Computed values

ωB97X-D3(BJ) gives the transition state of the gas-phase ligand exchange V(N(CH3)2)4 + AlH3 → VH(N(CH3)2)3 + AlH2(N(CH3)2) (doublet path, step 1 of 2) a V-N distance (bond that the reaction breaks) of 1.85 Å, a V-N Mayer bond order (bond that the reaction breaks) of 0.94, a Al-H distance (bond that the reaction breaks) of 1.58 Å, a Al-H Mayer bond order (bond that the reaction breaks) of 0.94, a V-H distance (bond that the reaction forms) of 4.26 Å and a V-H Mayer bond order (bond that the reaction forms) of 0.00.
HSE06-D3(BJ) on r²SCAN+rVV10 geometries gives one Ar atom on freestanding graphene with a di-vacancy (remark: r2SCAN+rVV10 missed its lab check on the few such cases measured) an adsorption energy (in its physisorption well, negative if bound) of -0.101 eV.
RPBE on r²SCAN geometries gives Ca_Nb in NbAl3 (space group I4/mmm, tetragonal) (chemical potentials bounded by the elemental phases or spontaneous vacancy formation, competing compounds not considered) (remark: not checked against measurements) a solution energy (Nb-rich, Ca from bulk Ca) of 2.50 eV and a solution energy (Al-rich, Ca from bulk Ca) of 0.83 eV.
harmonic transition-state theory on optB88-vdW//rev-vdW-DF2 gives CH2NH* → CH2N* + H* on the Al-terminated D0₂₃ ZrAl3(110) surface (remark: the same calculation in rev-vdW-DF2 missed its lab check on barriers) a log10 of the forward rate constant in s⁻¹ (200 °C) of 3.2, a log10 of the forward rate constant in s⁻¹ (300 °C) of 5.0, a log10 of the forward rate constant in s⁻¹ (400 °C) of 6.2, a log10 of the backward rate constant in s⁻¹ (300 °C, per site at unit coverages) of -0.6 and a log10 of the reaction probability per collision from the gas (300 °C) of 0.0.
r2SCAN meta-GGA predicts that iodine diffusing interstitially in Ni2Al3 (space group P-3m1, trigonal) (I on the Al site with that atom kicked out in the ground state, at the highest saddle point for 3D diffusion, where I has 6 Ni and 8 Al neighbors) (remark: rough, from a coarse k-mesh) has a relaxation volume of 22.7 Å³.
HSE06 hybrid DFT gives a near-interface Si vacancy at nitrided SiO2 on the polar faces of 4H-SiC (1.3 Å into the 4H-SiC from interface 2, the C face, (000-1), of 4H-SiC against nitrided SiO2, at a site bonded to 2 C + 2 N) (remark: one site in one model; a metastable level; the defect moves or rebonds away from this site; includes a wider rearrangement of the stack; not converged with the cell's size; this method missed its lab check) a transition level above valence band of amorphous SiO2 (+1/0) of 3.81 eV and a transition level below conduction band of amorphous SiO2 (+1/0) of 3.66 eV.
r2SCAN meta-GGA predicts that oxygen interstitial near the heterointerface of an amorphous Al2O3 film on amorphous SiO2 (depth of 5.5 Å in amorphous Al2O3 from interface 2, 1 O neighbor(s) in charge state +2, 2 Al neighbor(s) in charge state -2) (remark: one site in one model; includes a wider rearrangement of the stack; the defect moves or rebonds away from this site; not converged with the cell's size; its depth differs with its charge; the same calculation in HSE06 missed its lab check) has a transition level above valence band of amorphous Al2O3 (0/-2) of 1.52 eV.
HISS gives C_As–V_As in GaAs (overall spin moment 0 μB when the defect charge is +2, 1 μB when it is +1) (remark: one charge is never the lowest (negative U); such values missed their lab check) a relaxation energy (charge +2, from the geometry of charge +1) of 0.59 eV, a Huang Rhys factor (charge +2, from the geometry of charge +1) of 43, an effective phonon energy (charge +2, along the +2/+1 configuration coordinate) of 14 meV, a relaxation energy (charge +1, from the geometry of charge +2) of 0.33 eV, a Huang Rhys factor (charge +1, from the geometry of charge +2) of 27 and an effective phonon energy (charge +1, along the +2/+1 configuration coordinate) of 12 meV.
r2SCAN meta-GGA predicts that N_i in PtAl2 (space group Fm-3m, cubic) (most stable site, N next to 4 Al, host Pt displaced off the lattice sites) (remark: rough, from a coarse k-mesh) has a relaxation volume of 0.6 Å³.
HSE06 hybrid DFT predicts that In_Ga–V_Ga in GaN (charge -2, spin 1/2, about Cs symmetry, nucleus: N with 4 Ga at 1.94 to 1.97 Å, 2.96 Å from the atom with the most spin, mean of 2 alike) has an isotropic ¹⁴N hyperfine coupling a of 5.45 MHz, an axial ¹⁴N hyperfine coupling b (A∥ = a + 2b) of 2.26 MHz, a quadrupole coupling eQVzz/h of ¹⁴N of 0.15 MHz, a field-gradient asymmetry η of 0.11, a net spin on the atom (in its Voronoi cell) of 0.039 electrons and a net s spin on the atom (in its PAW sphere) of 0.002 electrons.
HSE06 hybrid DFT predicts that vanadium diffusing interstitially in zinc blende Si0.5Ge0.5 (an ordered alloy, path: the lowest for long-range travel, charge 0) (remark: a change of spin could lower the barrier; not checked against measurements) has a migration barrier of 1.28 eV, a migration volume (positive if pressure raises the barrier) of 12.0 Å³, a slope of the migration barrier with tensile biaxial strain in the (001) plane (minimum over orientations) of -94 meV/%, a slope of the migration barrier with tensile biaxial strain in the (001) plane (maximum over orientations) of -72 meV/%, a slope of the migration barrier with tensile strain under uniaxial stress along [110] (minimum over orientations) of -68 meV/% and a slope of the migration barrier with tensile strain under uniaxial stress along [110] (maximum over orientations) of -11 meV/%.
r²SCAN molecular dynamics predicts that the recoil ejection of C from the surface of fully H-passivated, Si-terminated 4H-SiC(0001), one H per top Si (C knocked outward at 0° to the surface normal, starting 2.10 Å below the highest atom, 4 C-Si bonds to the substrate, 0.98 nm² supercell at 0 K) (remark: not checked against measurements) has a threshold recoil energy of 19.3 eV and a ratio of the threshold recoil energy to the frozen-atom removal energy of 1.46.
HSE06 + one-dimensional multiphonon theory gives F on O's site next to a vacancy of Ga in β-Ga2O3 (space group C2/m) (on the Ga site with 4 O neighbours at a mean 1.84 Å and the O site with 3 Ga neighbours at a mean 1.91 Å, net spin 3 μB at charge +1 and 2 μB at charge 0, in a metastable form at charge 0) (remark: the spin is unsure; the host also self-traps holes; other routes probably dominate; such values missed their lab check badly, and real capture can be far faster) a direct multiphonon capture cross-section at 300 K (hole capture at charge 0) of 5.9e-18 cm², a direct multiphonon capture cross-section at 150 K (hole capture at charge 0) of 9.4e-18 cm², a direct multiphonon capture cross-section at 450 K (hole capture at charge 0) of 4.3e-18 cm², a direct multiphonon capture coefficient at 300 K (hole capture at charge 0) of 3.6e-11 cm³/s and an activation energy of the capture cross-section near 300 K (hole capture at charge 0) of -0.02 eV.
RPBE//rev-vdW-DF2 gives the reaction Ru(dmbd)(CO)3* → Ru(dmbd)(CO)2* + CO* on Ru(0001) precovered with 10.1 H per nm² (1.59 nm² cell, dmbd: 2,3-dimethylbutadiene) (remark: a ligand is bound by another atom than usual; the search may have missed a lower arrangement of the layer; the top lies below the separated reactants or products) an activation barrier from the adsorbed reactant of -0.16 eV.
rev-vdW-DF2 gives the reaction MoCp2Cl2* → Mo(cyclo[CCHCHCHCH])CpCl2* + H* on Mo(110) precovered with 6.8 Cl per nm² (1.75 nm² cell) (remark: this method missed its lab check on clean surfaces' barriers; it binds differently on the clean surface) an energy of the transition state less that on the clean surface, both relative to the gas of 1.68 eV.
r²SCAN+rVV10 gives CF4 adsorbed on bare monoclinic HfO2(001) (coverage 0.95 per nm², intact) (remark: the surface is metastable, as it has a lower form) a deformation energy of the surface of 0.03 eV, a deformation energy of the adsorbate of 0.06 eV, an interaction energy of the deformed adsorbate and surface of -0.49 eV, a nonlocal dispersion term of the adsorption energy of -0.22 eV, a zero-point energy change on adsorption of 0.02 eV and a highest harmonic wavenumber of the adsorbate of 1289 cm-1.